DFT results

r2SCAN+rVV10 predicts that XeF2 on an amorphous SiO2 film surface with [OH] = 4.1 nm⁻² (intact molecule, surface coverage 0.69 nm^-2) (remark: one small patch, and a learned potential made the glass; the surface is metastable, as it has a lower form; at best metastable, as a reacted form is lower in r2SCAN+rVV10) has a deformation energy of the surface of 0.06 eV, a deformation energy of the adsorbate of 0.02 eV, an interaction energy of the deformed adsorbate and surface of -0.77 eV, a nonlocal dispersion term of the adsorption energy of -0.26 eV, a zero-point energy change on adsorption of 0.02 eV and a highest harmonic wavenumber of the adsorbate of 546 cm-1.
DD-RSH-CAM predicts that a Si substitutional on N in ordered In0.125Al0.875N [Cm, #8] (chemically ordered alloy, 2a site, 4 Al neighbors, mean bond length 1.94 Å) (remark: an unsure finite-size correction; this method missed its lab check) has a transition level above valence band (+5/+1) of 1.92 eV and a transition level below conduction band (+5/+1) of 3.31 eV.
r2SCAN+SOC gives beta-NbPd3 [Pmmn, #59] (at the r2SCAN equilibrium geometry, lattice constants ordered c < a < b) a mean Fermi velocity of 3.98 ×10⁵ m/s.
RPBE + transition-state theory with a kT/h prefactor gives a silicon dangling bond with two O back-bonds and one Si back-bond near the SiO2/Si(001) interface (model no. 2) (0.9 Å into the amorphous SiO2 from interface 1, total charge 0, reaction: Si-H + H2O → Si-OH + H2) (remark: one path at one site in one model; not checked against measurements) a log10 of the zero-point-corrected forward rate per second (at 125 °C) of -5.0 and a log10 of the zero-point-corrected forward rate per second (at 400 °C) of 2.5.
ωB97M-V//r2SCAN+rVV10 predicts that Si(OEt)4 adsorbed on Ge(100)-(2×1), with one Cl on each dimer atom (intact molecule, surface coverage 0.78 nm^-2) (remark: not checked against measurements) has an adsorption energy (negative if bound) of -0.63 eV.
ωB97M-V//PBE0-D3(BJ) predicts that the gas-phase reaction WCl5(CO) → WCl5 + CO (remark: this method missed its lab check; spin-orbit coupling is treated only roughly) has a bond dissociation enthalpy at 298 K of 30.1 kJ/mol, a Gibbs energy of reaction at 298 K and 1 bar of -13 kJ/mol, a Gibbs energy of reaction at 500 K and 1 bar of -43 kJ/mol and a Gibbs energy of reaction at 700 K and 1 bar of -72 kJ/mol.
HSE gives an O vacancy near the interface of amorphous Al2O3 on amorphous In3GaZn2O8 (2.4 Å into the amorphous In3GaZn2O8 from interface 2, total charge 0, reaction: the O vacancy + H2 → 2 H on its cations) (remark: one path at one site in one model; not checked against measurements) an energy of the initial state relative to the neutral site alone and H2 in the gas of 0.66 eV, an energy of the transition state relative to the neutral site alone and H2 in the gas of 2.18 eV and an energy of the final state relative to the neutral site alone and H2 in the gas of 1.09 eV.
r²SCAN predicts that the (111) surface of NbC [Fm-3m] (15.5 Å slab, relaxed in the 1×1 cell, cut between atomic planes 1.29 Å apart, with C outermost on one side and Nb on the other, on the side cut with Nb outermost, for the outermost Nb atom) has an outward displacement from the bulk site of -0.11 Å, a lateral displacement from the bulk site of 0.00 Å, a Bader charge of 1.01 e and a shortest Nb-C distance of 2.132 Å.
B2GP-PLYP-D3(BJ)//ωB97X-D3(BJ) gives gaseous MoF5Cl (name: chloropentafluoromolybdenum) (remark: not checked against measurements) a vertical ionization energy of 12.75 eV, an adiabatic ionization energy of 11.50 eV, a vertical electron affinity of 3.73 eV, an adiabatic electron affinity of 4.19 eV and an anion vertical detachment energy of 4.41 eV.
HSE predicts that one added water molecule (whole or as two hydroxyls) in amorphous In-Zn oxide (In:Zn = 1:1) (at a site beside a void where it rests at charge 0 as two hydroxyls, with O bonded to Zn at 1.91 Å, Zn at 2.03 Å, In at 2.34 Å, and O bonded to Zn at 1.97 Å, In at 2.23 Å, Zn at 2.29 Å) (remark: a learned potential made the glass; not checked against measurements, and a related check on crystals missed; one site in one model) has an energy as two hydroxyls less that as the whole molecule of -0.54 eV.
HSE06 on r2SCAN geometries predicts that an O atom (bonded to 1 Ga and 2 Zn; 3.87 Å from the defect) at interstitial H (charge +1; as a hydroxyl; nearest metals Zn at 2.3 Å, In at 2.6 Å, In at 2.7 Å, In at 2.7 Å and Zn at 3.0 Å) in a-In–Ga–Zn–O with cation ratio In:Ga:Zn = 5:1:3 (remark: such values missed their lab check; a learned potential made the glass) has a quadrupole coupling C_Q of ¹⁷O of 4.72 MHz.
r²SCAN predicts that a Pd substitutional on Hf in baddeleyite-type HfO2 (most favourable atomic arrangement for each defect charge) (remark: not checked against measurements) has a relaxation volume (charge -2, Fermi level at the valence band top) of 5.8 Å³, a relaxation volume (charge -2, Fermi level at the conduction band bottom) of 4.1 Å³, a slope of the formation energy with tensile biaxial strain in the (001) plane (charge -2, Fermi level at the valence band top) of -189 meV/% and a slope of the formation energy with tensile strain under uniaxial stress along [100] (charge -2, Fermi level at the valence band top) of -83 meV/%.
rev-vdW-DF2 gives Ta(CH3O)4 adsorbed on Al-terminated Al3Ta(110) (remark: this method missed its lab check) a formation energy (against Ta(s), CH4(g), H2O(g) and H2(g)) of -1.11 eV.
r2SCAN+rVV10 gives a surface Mo atom (bonded to H, O and 10 Mo; 1.1 Å below the adsorbate-free surface's top heavy atom) beside the adsorbed product of the step H2O → OH* + H* (H2O dissociates at a bond to H) on O(2×1)/Mo(110) with threefold-hollow adsorption at θ_O = 0.5 (surface coverage 0.89 nm⁻²) (remark: the product may have lower forms) a bond length Mo-H of 1.85 Å, a bond length Mo-O of 2.04 Å, a shortest bond length Mo-Mo of 2.65 Å and a longest bond length Mo-Mo of 3.21 Å.
ωB97X-D3(BJ) predicts that the gas-phase ligand exchange TiCl4 + SiH(CH3)3 → TiHCl3 + SiCl(CH3)3 has a Ti-Cl distance (reacting bond in the first reactant) of 2.16 Å, a Ti-Cl Mayer bond order (reacting bond in the first reactant) of 1.20, a Hirshfeld charge on the Ti in the first reactant of 0.42 e, a Si-H distance (reacting bond in the second reactant) of 1.49 Å, a Si-H Mayer bond order (reacting bond in the second reactant) of 0.94 and a Hirshfeld charge on the Si in the second reactant of 0.36 e.
r2SCAN+rVV10//rev-vdW-DF2 gives the reaction Ni(CH3CH(CH3)NCHCHNC(CH3)CH3)(iPr-dad)* → Ni(iPr-dad)* + CH3CH(CH3)NCHCHNC(CH3)CH3* on Al/Ni-terminated NiAl(110) (iPr-dad: 1,4-diisopropyl-1,4-diazabutadiene) (remark: the same calculation in rev-vdW-DF2 missed its lab check; the barrier may be far too high, as the path may not begin at the reactant's lowest pose) an activation barrier from the adsorbed reactant of 1.00 eV.
r2SCAN+rVV10 predicts that HfO2 (polar orthorhombic Pca2₁) doped with Ca on 3.12% of the cation sublattice and charge-balanced by vacancies on 1.56% of O sites (biaxially strained (-2%) (001) film, single Hf31CaO63 SQS, coherent polarization reversal, O-crossing path through Pbcm (cation planes traversed)) has a volume per cation site (at the transition state) of 32.16 Å³ and a calculated band gap (at the transition state) of 3.69 eV.
r2SCAN+rVV10 predicts that the reaction Hf* + 4 F* + 2 HBr(g) → Hf vacancy + HfF2Br2(g) + 2 HF(g) at a top Hf atom (originally bonded to 6 F) on (100)-oriented HfF4 surface (surface unit cell of 1.52 nm²) (remark: this method missed its lab check on which materials etch) has an overall reaction energy per atom removed of 4.01 eV.
B2GP-PLYP-D3(BJ)//ωB97X-D3(BJ) predicts that the gas-phase dissociative ionization e⁻ + AuCl(CNMe) → Au(CNMe)⁺ + Cl + 2 e⁻ (CNMe: methyl isocyanide) (remark: not checked against measurements) has a thermochemical threshold energy at 0 K of 11.10 eV.
DD-PBE0 gives O-vacancy defect in low-density a-InGaZnO4 (5.53 g cm⁻³) (remark: a learned potential made the glass; not checked against measurements; some of its traps are shallow in r2SCAN, and may ionise in a larger cell) a standard deviation over sites of the transition level (+2/0) of 0.28 eV, a standard deviation over sites of the transition level (+2/0, after any downhill hop at each charge) of 0.29 eV and a standard deviation over sites of the transition level (+2/0, with both charges kept at one site) of 0.30 eV.
LAK with a full core hole on r2SCAN geometries gives an O atom (neighbours Zn at 1.98 Å (which has 5 O), Zn at 2.05 Å (5 O), In at 2.08 Å (5 O), In at 2.46 Å (6 O)) in a-In–Ga–Zn–O with cation ratio In:Ga:Zn = 3:1:1 (undefected host, quenched structure no. 1, broadening width 1 eV, energies corrected to reproduce the experimental peak in ZnO) (remark: such values missed their lab check; a learned potential made the glass) an onset of the O K-edge absorption (where the cross-section reaches 0.25 Mb) of 531.50 eV, a centroid of the O K-edge absorption (over 528 to 548 eV) of 538.23 eV, a peak energy of the O K-edge absorption (1st of 3 peaks) of 535.0 eV, a peak energy of the O K-edge absorption (2nd of 3 peaks) of 538.6 eV and a peak energy of the O K-edge absorption (3rd of 3 peaks) of 546.0 eV.
PBE0-D3(BJ)//ωB97X-D3(BJ) predicts that gaseous CuO2⁻ (triplet, anion of: copper dioxide) (remark: the singlet is spin-contaminated, so the true gap is probably about twice this) has an electronic energy of the singlet relative to the triplet of 0.16 eV.
ωB97M-V//ωB97X-D3(BJ) predicts that gaseous SnMe2(dmae) (name: (2-dimethylaminoethoxo)dimethyltin) (remark: not checked against measurements) has an adiabatic electron affinity (the anion is rearranged) of 1.77 eV.
harmonic transition-state theory on optB88-vdW//rev-vdW-DF2 predicts that the reaction Ru(C2H5)Cp(CO)2* → Ru(CH3CH)Cp(CO)2* + H* on Ru(0001) precovered with 10.1 H per nm² (1.59 nm² surface supercell) (remark: the same calculation in rev-vdW-DF2 missed its lab check on clean surfaces' barriers; the search may have missed a lower arrangement of the layer; may be too fast, as any rise to the separated fragments isn't counted; further bonds break past the saddle) has a log10 of the forward rate constant in s⁻¹ (200 °C) of 8.5, a log10 of the forward rate constant in s⁻¹ (300 °C) of 9.2, a log10 of the forward rate constant in s⁻¹ (400 °C) of 9.7 and a log10 of the reaction probability per collision from the gas (300 °C, if the layer doesn't block it) of 0.0.
PBEsol on r2SCAN geometries gives dissolved Ru in Nb [Im-3m] (remark: the same calculation in r2SCAN missed its lab check) an equilibrium activation energy of diffusion as an interstitial, from its most stable site of 3.84 eV.
r2SCAN+rVV10 predicts that wurtzite Al0.75Sc0.25N doped with O (6.25% of anion sites), charge-compensated by cation vacancies (2.08% of cation sites) ((0001) film, in-plane biaxial strain 0%, a single quasi-random Al35Sc12N45O3 configuration) (remark: not checked against measurements) has a static permittivity perpendicular to c (at fixed strain) of 8.85 and a static permittivity along c (at fixed strain) of 11.52.
r²SCAN gives an O atom (bonded to 1 In and 3 Zn; 2.66 Å from the defect) at an O vacancy (charge +2; the missing O was bonded to 1 In and 3 Zn; nearest metals Zn at 1.7 Å, In at 2.0 Å, Zn at 2.6 Å, Zn at 3.1 Å and Zn at 3.2 Å) in amorphous In-Zn oxide (In:Zn = 1:3) (remark: not checked against measurements; a learned potential made the glass; without the cell's charged background, about 0.2 eV higher per unit of positive charge; with the core hole its sign may differ) an initial-state O 1s binding-energy shift (relative to its element's mean in the defect-free film) of 0.41 eV and an initial-state O 1s binding-energy shift (relative to the same atom without the defect) of 0.21 eV.
HSE gives substitutional Sb next to substitutional C in Si (charge 0, spin 1/2, about C3v symmetry, nucleus: Si with 4 Si at 2.35 to 2.37 Å, 3.49 Å from the atom with the most spin, mean of 3 alike) (remark: the isotropic part lacks core polarization) a principal ²⁹Si hyperfine value (smallest in size) of -11.2 MHz, a principal ²⁹Si hyperfine value (middle in size) of -12.0 MHz and a principal ²⁹Si hyperfine value (largest in size) of -14.1 MHz.
HSE06 on r2SCAN geometries predicts that an H atom (of a hydroxyl; nearest O at 0.976 and 2.07 Å; its O has In at 2.24 Å (which has 6 O), In at 2.28 Å (5 O), In at 2.29 Å (6 O)) at interstitial H (charge -1; as a hydroxyl; nearest metals In at 2.6 Å, In at 2.7 Å, Ga at 2.8 Å, In at 2.8 Å and In at 3.0 Å) in amorphous In-Ga-O with In:Ga = 1:1 (remark: such values missed their lab check, which had only other elements; a learned potential made the glass; the structure isn't a minimum in HSE06; metals trap two of the electrons, and in HSE06 such forms are almost never as stable as charge +1; includes a lasting rearrangement of the glass) has a quadrupole coupling C_Q of ²H of 0.267 MHz and a field-gradient asymmetry η of 0.02.
r2SCAN+rVV10//rev-vdW-DF2 gives CHNH2* → NH2* + CH* on hex. MoSi2(10-11) (Si-term.) (remark: not checked against measurements) a reaction energy (each species adsorbed separately) of -1.32 eV.
ωB97M-V//r2SCAN+rVV10 predicts that the reaction Ni(hfac)* + Cl* + Hhfac(g) → Ni(hfac)2* + HCl(g) at the added Ni atom (originally bonded to 4 Cl) on NiCl2 (10-14) with one NiCl2 unit added (surface unit cell of 1.44 nm²) (remark: not checked against measurements; crowded by its periodic images) has a reaction energy of the ligand's uptake of -0.39 eV.
RPBE//r2SCAN+rVV10 predicts that the reaction CH3* → CH2* + H* (decomposition of an adsorbed fragment; the group's H moves to a surface Si atom that is two bonds from its site) at two neighbouring atoms of a step's edge (Si-CH3 and bare Si) on otherwise H-covered 4H-SiC(000-1) with bilayer steps (2.62 nm² cell) (remark: not checked against measurements) has a reaction energy of 0.61 eV.